First-principles data

[r2SCAN+rVV10] Cs adatom on suspended graphene containing a divacancy (DV) (remark: not checked against measurements): barrier to pass through the sheet from where it lands = 8.05 eV
[r²SCAN] β-Si3N4 (space group P63/m), Sb on Si's site, net spin 0 μB at charge +1 and 1 μB at charge 0 (remark: one charge is never the lowest (negative U); such values missed their lab check): relaxation energy (charge +1, from the geometry of charge 0) = 1.24 eV, Huang Rhys factor (charge +1, from the geometry of charge 0) = 28, effective phonon energy (charge +1, along the +1/0 configuration coordinate) = 40 meV, relaxation energy (charge 0, from the geometry of charge +1) = 1.14 eV, Huang Rhys factor (charge 0, from the geometry of charge +1) = 25, effective phonon energy (charge 0, along the +1/0 configuration coordinate) = 39 meV
[transition-state theory on HSE06-D3(BJ)//r2SCAN+rVV10 with a CCSD(T) cluster correction] α-cristobalite SiO2(101) with 4.9 single silanols per nm², etch step (*O)2SiCl2 + HF(g) → (*O)SiCl2F + *OH (HF breaking the Si-O back bond; once the site has reacted with 1 HCl), 1.63 nm² cell (remark: r2SCAN+rVV10 missed its lab check on barriers): log10 of the rate of crossing the barrier in s⁻¹ (from the gas at 1 Torr, per free site, 25 °C) = -18.9, log10 of the rate of crossing the barrier in s⁻¹ (from the gas at 1 Torr, per free site, 250 °C) = -9.9, log10 of the rate of crossing the barrier in s⁻¹ (from the gas at 1 Torr, per free site, 600 °C) = -5.0, log10 of the rate constant of crossing the barrier in s⁻¹ (from the adsorbed state, 25 °C) = -18.3, log10 of the rate constant of crossing the barrier in s⁻¹ (from the adsorbed state, 250 °C) = -5.3, log10 of the rate constant of crossing the barrier in s⁻¹ (from the adsorbed state, 600 °C) = 1.6
[r2SCAN+rVV10] bare Ru(0001), reaction [C2H3O2]* + Ru(cymene)(chd) → [C2H3O2]Ru(cymene)* + chd (Ru(cymene)(chd) = (1,3-cyclohexadiene)(p-cymene)ruthenium) at a full inhibitor layer of acetic acid (bound by AcOH → C2H3O2* + ½ H2; 7.6 per nm²), less one molecule per cell,, 1.57 nm² cell (remark: not checked against measurements; a spectator ligand has slipped on or left its metal; an unconfirmed saddle): transition-state energy (relative to the separated reactants) = 2.17 eV, activation barrier (from the adsorbed state) = 2.75 eV
[r2SCAN+rVV10] vitreous Al2O3, reaction Al-O + H2S → Al-SH + H-O of one molecule with one Al-O bond, for cleavage of one 1.88 Å bond chosen for its low transition- and final-state energies, with attack on Al bound to 5 O and the leaving O bridging 3 Al at 94° and 131° to the cleaved bond (remark: barely checked against measurements; a learned potential made the glass; other bonds change too; probably about 0.2 eV too low, to judge by coupled cluster on molecules; the search is unsure in glasses with a metal; the attacked bond doesn't fully break; a higher saddle may lie on the way): transition-state energy (relative to the free gas and the empty glass) = 0.79 eV, activation barrier (from the molecule's lowest state beside the bond) = 0.32 eV
[rev-vdW-DF2] CHCHCHC/Mo3Si(110) (Si-terminated): shortest bond from adsorbate C to surface Si = 1.86 Å, shortest bond from adsorbate C to surface Mo = 2.15 Å, longest C-C bond length within the adsorbate = 1.44 Å, C-H bond length within the adsorbate = 1.10 Å
[HISS] interstitial H2O (molecular or as 2 OH) in amorphous InGaZnO4 quenched at 270 K/ps, averaged over void-adjacent sites (remark: a learned potential made the glass; not checked against measurements, and a related check on crystals missed): energy as two hydroxyls less that as the whole molecule = -0.80 eV
[PBEsol ΔSCF on HSE06 geometries] amorphous Al2O3 on bixbyite In2O3(001), O atom (bonded to 1 H at 0.96 Å and 2 Al at 1.81 to 1.87 Å; bonded to the added H; 3.6 Å into the amorphous Al2O3 from the interface) at interstitial H (charge +1; 4.2 Å into the amorphous Al2O3 from the interface) in a stack (remark: atoms' shifts narrowly missed their lab check; one small model of the interface; includes a wider rearrangement of the stack): core-level O 1s binding-energy shift (relative to the same atom without the defect) = 2.25 eV, initial-state part of the O 1s shift (relative to the same atom without the defect) = 1.82 eV, final-state (screening) part of the O 1s shift (relative to the same atom without the defect) = 0.43 eV